{"formula": "Nb2HfC3", "sg": "P-3m1", "case": "(10-10)-oriented surface, 11.0-Å-thick slab", "xc": "MS-PBEl", "work function [eV]": 4.02}
{"formula": "Mg2Rh3In", "sg": "P4/mmm", "case": "(110) surface, 4.4 Å film", "xc": "DFT-PBEsol", "work function [eV]": 4.12}
{"formula": "Pt4CoFe3", "sg": "P4/mmm", "case": "(110)-oriented surface, 7.6-Å-thick slab", "xc": "DFT-r2SCAN", "work function [eV]": 4.93}
{"formula": "Zn3CuNb2", "sg": "P63/mmc", "case": "(10-10)-oriented surface, 8.7-Å-thick slab", "xc": "BEEF-vdW", "work function [eV]": 4.02}
{"formula": "AlCuCo", "sg": "P21/m", "case": "(100)-oriented surface, 11.5-Å-thick slab", "xc": "DFT-r2SCAN", "remark": "doubtful: the cells may be in different spin or electronic states, so their differences needn't come from the stated change", "work function [eV]": 4.36}
{"formula": "CaAuZn2", "case": "(010) film, about 10 Å thick (on the ordered crystal's own axes)", "xc": "WC", "work function [eV]": 1.89}
{"formula": "Ir4YGe6", "sg": "I-42m", "case": "(001)-oriented surface, 8.9-Å-thick slab", "xc": "DFT-HSE06", "remark": "doubtful", "work function [eV]": 4.86}
{"formula": "Mg4Ca3", "sg": "P63/m", "case": "(0001)-oriented surface, 10.9-Å-thick slab", "xc": "rMS-RPBEl", "work function [eV]": 3.11}
{"formula": "Cu3Zr4", "sg": "I4/mmm", "case": "(101)-oriented surface, 12.7-Å-thick slab", "xc": "vdW-DF3-opt1", "work function [eV]": 3.52}
{"formula": "NiCo2Ru3", "sg": "P3m1", "case": "(11-20)-oriented surface, 7.9-Å-thick slab", "xc": "DFT-PBEsol", "work function [eV]": 4.53}
{"formula": "SnRhIrLaP", "sg": "P4/nmm", "case": "(100)-oriented surface, 6.2-Å-thick slab", "xc": "r2SCAN+SOC", "work function [eV]": 3.95}
{"formula": "TaZr2Ge6", "sg": "C222", "case": "(001)-oriented surface, 6.9-Å-thick slab", "xc": "HISS", "work function [eV]": 3.87}
{"formula": "In4CuNi", "case": "film, in (101) orientation,, approximately 7 Å thick, {111} in cubic notation", "xc": "rev-vdW-DF2", "work function [eV]": 4.32}
{"formula": "InCaN", "case": "film, in (100) orientation,, roughly 11 angstroms thick, using the ordered phase's crystallographic axes, outermost indium atoms replaced by thallium", "xc": "DFT-HSE06", "work function [eV]": 3.24}
{"formula": "IrTiHf2O8", "sg": "Cmm2", "case": "(100)-oriented surface, 10.0-Å-thick slab", "xc": "HISS", "work function [eV]": 6.82}
{"formula": "Ga2PdRu", "case": "film, in (110) orientation,, thickness ≈ 9 Å, In substituted for the outermost Ga", "xc": "DFT-HSE06", "work function [eV]": 4.33}
{"formula": "LaPd2Sn2", "sg": "C2/m", "case": "(010) surface, 10.2 Å film", "xc": "r2SCAN+SOC", "work function [eV]": 3.86}
{"formula": "AlCu5Pt6", "sg": "Cmmm", "case": "(010)-oriented surface, 5.9-Å-thick slab", "xc": "DFT (LDA)", "work function [eV]": 5.44}
{"formula": "Sc3NiAl3Si2", "sg": "P-62m", "case": "(10-10) surface, 5.7 Å film", "xc": "DFT-HSE06", "work function [eV]": 3.74}
{"formula": "In6MgCa2", "case": "film, in (10-10) orientation,, roughly 11 angstroms thick, using the ordered phase's crystallographic axes, outermost indium atoms replaced by gallium", "xc": "DFT-HSE06", "work function [eV]": 3.42}
{"formula": "Al2NbTa2", "case": "film, in (100) orientation,, roughly 14 angstroms thick, using the ordered phase's crystallographic axes, outermost aluminum atoms replaced by indium", "xc": "rMS-RPBEl", "work function [eV]": 4.23}
{"formula": "Al3V5", "sg": "I4/mmm", "case": "(100)-oriented surface, 3.7-Å-thick slab", "xc": "HISS", "work function [eV]": 4.19}
{"formula": "K2N2Cl", "sg": "C2/m", "case": "(010) surface, 10.5 Å film", "xc": "DFT-PBEsol", "work function [eV]": 1.79}
{"formula": "SrPdZnGa2", "sg": "I-4m2", "case": "(100) surface, 6.6 Å film", "xc": "HISS", "work function [eV]": 3.52}
{"formula": "ZrAl2Si", "sg": "I4/mmm", "case": "(100) surface, 9.6 Å film", "xc": "r2SCAN+rVV10", "work function [eV]": 4.54}
{"formula": "In3Mg8", "sg": "C2/m", "case": "(100)-oriented surface, 9.6-Å-thick slab", "xc": "DFT (LDA)", "work function [eV]": 3.35}
{"formula": "IrNb", "sg": "Pmma", "case": "(100)-oriented surface, 6.8-Å-thick slab", "xc": "r2SCAN+SOC", "work function [eV]": 4.60}
{"formula": "InPt5", "case": "film, in (010) orientation,, ~8 Å thick ({110} of the parent cubic lattice), outermost Pt replaced by Au", "xc": "DFT-r2SCAN", "work function [eV]": 5.12}
{"formula": "Mg3Ga2Al", "sg": "Ibam", "case": "(010) surface, 7.1 Å film", "xc": "DFT-HSE06", "work function [eV]": 3.63}
{"formula": "Pt4Rh4W", "sg": "I4/mmm", "case": "(001)-oriented surface, 5.8-Å-thick slab", "xc": "DFT-PBEsol", "work function [eV]": 5.26}
{"formula": "SnAu", "sg": "P4/mmm", "case": "(110)-oriented surface, 19.5-Å-thick slab", "xc": "DFT-PBEsol", "work function [eV]": 4.38}
{"formula": "SnCu2Sc2", "sg": "P4/mbm", "case": "(101)-oriented surface, 6.2-Å-thick slab", "xc": "DFT-PBEsol", "work function [eV]": 3.53}